Computed values

Q: What does B3LYP-D4/C-PCM with no outer waters give for [Hf(C$_6$H$_5$O)(OH)$_3$(H$_2$O)$_2$](aq) (distorted octahedral, singlet, ligand bound by 1 phenolic O; ligand, in any protonation state: phenolate)?
A: The O-H bond distance (most positive H) is 0.971 angstrom, the zero-point energy is 468.8 kJ/mol and the CN_Hf is 6.

Q: What does B3LYP-D4/C-PCM with no outer waters give for aqueous [Zn(C6H8N3O2)(H2O)3]⁺ (octahedral, singlet, ligand bound by 1 amine N, 1 carboxyl O and 1 ring N, protonated at ring N; ligand, in any protonation state: L-histidinate)?
A: The O-H bond distance (most positive H) is 0.971 angstrom, the zero-point energy is 589.1 kJ/mol and the CN_Zn is 6.

Q: What does B3LYP-D4/C-PCM with no outer waters give for the aqueous [Ag(C$_2$H$_4$NO$_2$)(OH)]⁻ ion (linear, singlet, ligand bound by 1 amine N; ligand, in any protonation state: glycinate)?
A: The O-H bond distance (most positive H) is 0.968 angstrom, the zero-point energy is 213.0 kJ/mol and the CN_Ag is 2.

Task: estimate the B3LYP-D4/C-PCM with no outer waters result for aqueous-phase [Ca(C$_6$H$_5$O$_2$)(H$_2$O)$_5$]+ (pentagonal bipyramidal, singlet, ligand bound by 1 phenolic O and 1 phenolic OH, protonated at coordinated phenolic O; ligand, in any protonation state: catecholate).
Answer: O-H bond distance (most positive H) 0.970 angstrom, zero-point energy 563.9 kJ/mol and CN_Ca 7

Q: What does B3LYP-D4/C-PCM with no outer waters give for aqueous-phase [Mg(C$_2$H$_7$O$_7$P$_2$)(H$_2$O)$_4$]+ (octahedral, singlet, ligand bound by 2 phosphoryl O, protonated at alcohol O and phosphoryl O ×3; ligand, in any protonation state: 1-hydroxyethane-1,1-diphosphonate)?
A: The O-H bond distance (most positive H) is 0.975 angstrom, the zero-point energy is 568.7 kJ/mol and the CN_Mg is 6.

Task: estimate the B3LYP-D4/C-PCM with no outer waters result for [Ru(C$_3$H$_4$N$_2$)$_3$(H$_2$O)$_3$]³⁺ dissolved in water (octahedral, doublet, ligand bound by 3 ring N, protonated at ring N ×3; ligand, in any protonation state: imidazole).
Answer: O-H bond distance (most positive H) 0.973 angstrom, zero-point energy 789.6 kJ/mol and CN_Ru 6

Q: What does B3LYP-D4/C-PCM with no outer waters give for aqueous-phase [Cu(C$_3$H$_4$N$_2$)$_2$(OH)(H$_2$O)$_2$]+ (square pyramidal, doublet, ligand bound by 2 ring N, protonated at ring N ×2; ligand, in any protonation state: pyrazole)?
A: The O-H bond distance (most positive H) is 0.972 angstrom, the zero-point energy is 546.0 kJ/mol and the CN_Cu is 5.

Task: estimate the B3LYP-D4/C-PCM with no outer waters result for [Sc(C$_2$O$_4$)(OH)(H$_2$O)$_4$](aq) (pentagonal bipyramidal, singlet, ligand bound by 2 carboxyl O; ligand, in any protonation state: oxalate).
Answer: O-H bond distance (most positive H) 0.970 angstrom, zero-point energy 355.4 kJ/mol and CN_Sc 7

Task: estimate the B3LYP-D4/C-PCM with no outer waters result for aqueous-phase [Pd(HSO$_4$)(H$_2$O)$_3$]+ (square planar, singlet, ligand bound by 1 sulfuryl O, protonated at sulfuryl O; ligand, in any protonation state: sulfate).
Answer: O-H bond distance (most positive H) 0.976 angstrom, zero-point energy 278.6 kJ/mol and CN_Pd 4

Q: What does B3LYP-D4/C-PCM with no outer waters give for the aqueous [Sn(HPO$_4$)(OH)$_3$(H$_2$O)$_2$]⁻ ion (octahedral, singlet, ligand bound by 1 phosphoryl O, protonated at phosphoryl O; ligand, in any protonation state: phosphate)?
A: The O-H bond distance (most positive H) is 0.972 angstrom, the zero-point energy is 304.8 kJ/mol and the CN_Sn is 6.

Task: estimate the B3LYP-D4/C-PCM with no outer waters result for Ce(C$_2$H$_5$NO$_2$)$_2$(OH)$_2$(H$_2$O)$_4$²⁺ (aq) (dodecahedral, singlet, ligand bound by 2 carboxyl O, protonated at amine N ×2; ligand, in any protonation state: glycinate).
Answer: O-H bond distance (most positive H) 0.971 angstrom, zero-point energy 756.3 kJ/mol and CN_Ce 8

Q: What does B3LYP-D4/C-PCM with no outer waters give for aqueous [Zn(C6H12NO4)(H2O)2]⁺ (distorted octahedral, singlet, ligand bound by 2 alcohol OH, 1 amine N and 1 carboxyl O, protonated at coordinated alcohol O ×2; ligand, in any protonation state: bicinate)?
A: The O-H bond distance (most positive H) is 0.971 angstrom, the zero-point energy is 636.1 kJ/mol and the CN_Zn is 6.